- Si(100)-(2×1):H, one H per surface dimer atom, reaction Si-H* + SbCl3 → Si-SbCl2* + HCl (ligand exchange on a hydrogen-ended surface), lateral cell area of 1.18 nm²: r2SCAN+rVV10 Sb-Si bond length of the newly formed bond in the product 2.63 Å